Calculated properties

## Te (P3121), +1.2% uniaxial strain along [0001]
r2SCAN results
E_strained − E_unstrained: 0.659 meV per atom
uniaxial stress σ (positive in tension): 0.482 GPa

## zirconium tantalum niobium germanide (Zr2TaNbGe2) (Immm, no. 71), (001) plane strained biaxially by -1.2%
PET-OMAD-S (machine-learned potential) results
E_strained − E_unstrained: 4.719 meV per atom
mean biaxial stress (tension positive): -3.519 GPa

## ferroelectric lithium metatantalate (R3c, no. 161), +1% [1-100] uniaxial strain
r2SCAN results
E_strained − E_unstrained: 0.586 meV per atom
uniaxial stress σ (positive in tension): 2.090 GPa

## niobium tetratelluride (P4/mcc, no. 124), (100) plane strained biaxially by -0.75%
MACE-MPA-0 (machine-learned potential) results
E_strained − E_unstrained: 0.923 meV per atom
mean biaxial stress (tension positive): -0.677 GPa